First-principles data

[HSE06 on r2SCAN geometries] In-Ga-Zn oxide (amorphous, 1:3:6 metal atomic ratio), O atom (bonded to 1 In, 1 Ga and 2 Zn; to 1 In, 1 Ga and 1 Zn without the defect; 3.41 Å from the defect) at an O vacancy (charge 0; the missing O was bonded to 1 In, 1 Ga and 2 Zn; nearest metals In at 1.6 Å, Ga at 1.9 Å, Zn at 2.1 Å, Zn at 2.1 Å and Zn at 3.5 Å) (remark: such values missed their lab check; a learned potential made the glass): ¹⁷O QCC (C_Q) = 3.73 MHz
[HSE06 on r2SCAN geometries] amorphous In-Ga-Zn oxide (In:Ga:Zn = 2:1:3), O atom (bonded to 1 In, 1 Ga and 2 Zn; 2.50 Å from the defect) at an O vacancy holding two H (charge +2; as one H on metal and a hydroxyl; the missing O was bonded to 3 In and 1 Zn; nearest metals In at 2.1 Å, In at 2.1 Å, Zn at 2.5 Å, In at 2.6 Å and Zn at 3.2 Å) (remark: such values missed their lab check; a learned potential made the glass): ¹⁷O QCC (C_Q) = -2.07 MHz
[HSE06 on r2SCAN geometries] a-In-Ga-O (cation ratio In:Ga = 2:1), O atom (bonded to 3 In and 1 Ga at 1.94 to 2.36 Å), defect-free, melt-quenched sample 4 (remark: such values missed their lab check; a learned potential made the glass): ¹⁷O QCC (C_Q) = 3.65 MHz
[r²SCAN] a-Ga-Zn-O (cation ratio Ga:Zn = 1:5), O atom (bonded to 1 Ga and 2 Zn; to 1 Ga and 3 Zn without the defect; 3.38 Å from the defect) at interstitial H (charge +1; as a hydroxyl; nearest metals Zn at 2.5 Å, Zn at 2.5 Å, Ga at 2.7 Å, Zn at 2.9 Å and Zn at 3.3 Å) (remark: such values missed their lab check; a learned potential made the glass): ¹⁷O QCC (C_Q) = 4.76 MHz, asymmetry ηQ of the quadrupole coupling tensor = 0.44
[LAK on r2SCAN geometries] a-Ga-Zn-O (cation ratio Ga:Zn = 5:1), O atom (bonded to 4 Ga; to 3 Ga without the defect; 3.36 Å from the defect) at interstitial H (charge -1; as a hydroxyl; nearest metals Zn at 2.2 Å, Ga at 2.6 Å, Ga at 2.7 Å, Ga at 2.8 Å and Ga at 2.9 Å) (remark: such values missed their lab check; a learned potential made the glass; metals trap two of the electrons; includes a lasting rearrangement of the glass): ¹⁷O QCC (C_Q) = -2.93 MHz
[HSE06 on r2SCAN geometries] a-In-Zn-O (cation ratio In:Zn = 1:1), O atom (bonded to 1 In and 2 Zn; 3.20 Å from the defect) at an O vacancy (charge +2; the missing O was bonded to 1 In and 2 Zn; nearest metals Zn at 2.1 Å, Zn at 2.1 Å, In at 2.5 Å, In at 3.4 Å and Zn at 3.5 Å) (remark: such values missed their lab check; a learned potential made the glass): ¹⁷O QCC (C_Q) = -3.49 MHz
[r²SCAN] a-In-Ga-O (cation ratio In:Ga = 1:1), O atom (bonded to 2 In and 1 Ga; 2.58 Å from the defect) at an O vacancy holding one H (charge -1; as H on metal; the missing O was bonded to 2 In and 1 Ga; nearest metals Ga at 1.5 Å, In at 1.8 Å, In at 2.3 Å, Ga at 3.0 Å and Ga at 3.3 Å) (remark: such values missed their lab check; a learned potential made the glass; it may ionize in a larger cell; metals trap two of the electrons, and in HSE06 such forms are almost never as stable as charge +1; the sign means little, as η is near 1): ¹⁷O QCC (C_Q) = -6.11 MHz, asymmetry ηQ of the quadrupole coupling tensor = 0.91
[LAK on r2SCAN geometries] In-Ga-Zn oxide (amorphous, 2:3:1 metal atomic ratio), O atom (bonded to 3 In and 1 Ga; 3.80 Å from the defect) at interstitial H (charge -1; as H on metal; nearest metals In at 1.8 Å, Ga at 1.9 Å, In at 2.5 Å, Zn at 2.6 Å and In at 3.2 Å) (remark: such values missed their lab check; a learned potential made the glass; usually not the lowest form at this charge): ¹⁷O QCC (C_Q) = 2.50 MHz
[HSE06 on r2SCAN geometries] a-Ga-Zn-O (cation ratio Ga:Zn = 2:1), O atom (bonded to 2 Ga and 1 Zn at 1.85 to 1.95 Å), defect-free, melt-quenched sample 4 (remark: such values missed their lab check; a learned potential made the glass): ¹⁷O QCC (C_Q) = 6.03 MHz
[r²SCAN] In-Ga-Zn oxide (amorphous, 4:1:1 metal atomic ratio), O atom (bonded to 4 In; 2.78 Å from the defect) at an O vacancy holding one H (charge +1; as H on metal; the missing O was bonded to 4 In; nearest metals In at 2.1 Å, In at 2.3 Å, In at 2.5 Å, In at 2.6 Å and Ga at 3.3 Å) (remark: such values missed their lab check; a learned potential made the glass): ¹⁷O QCC (C_Q) = 1.98 MHz, asymmetry ηQ of the quadrupole coupling tensor = 0.55
[HSE06 on r2SCAN geometries] In-Ga-Zn oxide (amorphous, 5:1:3 metal atomic ratio), O atom (bonded to 2 In and 1 Zn at 1.84 to 2.12 Å), defect-free, melt-quenched sample 6 (remark: such values missed their lab check; a learned potential made the glass): ¹⁷O QCC (C_Q) = 5.27 MHz
[r²SCAN] In-Ga-Zn oxide (amorphous, 2:1:2 metal atomic ratio), O atom (bonded to 1 In, 1 Ga and 2 Zn; 3.04 Å from the defect) at an O vacancy holding one H (charge +1; as H on metal; the missing O was bonded to 2 In and 1 Ga; nearest metals In at 2.0 Å, Ga at 2.0 Å, In at 2.1 Å, Ga at 3.2 Å and Zn at 3.6 Å) (remark: such values missed their lab check; a learned potential made the glass; includes a lasting rearrangement of the glass; the sign means little, as η is near 1): ¹⁷O QCC (C_Q) = 2.21 MHz, asymmetry ηQ of the quadrupole coupling tensor = 0.91
[r²SCAN] amorphous-phase InGaZnO₄, O atom (bonded to 2 In and 2 Zn; 3.60 Å from the defect) at an O vacancy holding one H (charge -1; as H on metal; the missing O was bonded to 3 In and 1 Zn; nearest metals In at 2.1 Å, In at 2.1 Å, In at 2.4 Å, Zn at 2.4 Å and Zn at 3.0 Å) (remark: such values missed their lab check; a learned potential made the glass; it may ionize in a larger cell; metals trap two of the electrons, and in HSE06 such forms are almost never as stable as charge +1): ¹⁷O QCC (C_Q) = -2.73 MHz, asymmetry ηQ of the quadrupole coupling tensor = 0.17
[LAK on r2SCAN geometries] amorphous Ga-Zn oxide (Ga:Zn = 1:1), O atom (bonded to 1 Ga and 2 Zn; 3.22 Å from the defect) at an O vacancy (charge 0; the missing O was bonded to 2 Ga and 1 Zn; nearest metals Ga at 1.2 Å, Ga at 1.7 Å, Zn at 2.7 Å, Ga at 3.1 Å and Zn at 3.3 Å) (remark: such values missed their lab check; a learned potential made the glass): ¹⁷O QCC (C_Q) = 4.37 MHz
[HSE06 on r2SCAN geometries] amorphous In-Ga oxide (In:Ga = 1:2), O atom (bonded to 1 In and 2 Ga; 3.69 Å from the defect) at interstitial H (charge -1; as a hydroxyl; nearest metals In at 2.5 Å, In at 2.5 Å, In at 2.5 Å, Ga at 2.9 Å and Ga at 3.1 Å) (remark: such values missed their lab check; a learned potential made the glass; metals trap two of the electrons, and in HSE06 such forms are almost never as stable as charge +1; includes a lasting rearrangement of the glass; the sign means little, as η is near 1): ¹⁷O QCC (C_Q) = -3.14 MHz
[LAK on r2SCAN geometries] amorphous Ga-Zn oxide (Ga:Zn = 1:2), O atom (bonded to 1 Ga and 3 Zn; 2.77 Å from the defect) at an O vacancy holding one H (charge -1; as H on metal; the missing O was bonded to 1 Ga and 2 Zn; nearest metals Zn at 1.5 Å, Ga at 1.6 Å, Zn at 1.9 Å, Ga at 3.2 Å and Zn at 3.2 Å) (remark: such values missed their lab check; a learned potential made the glass; metals trap two of the electrons, and in HSE06 such forms are almost never as stable as charge +1): ¹⁷O QCC (C_Q) = -3.53 MHz